Computed values

When Ga substituting for Pt in W6RhPt (space group P4/mmm) (1 in 4) is calculated with PBE (remark: doubtful: it includes the strain energy of another functional's geometry), the energy of substitution is 0.64 eV.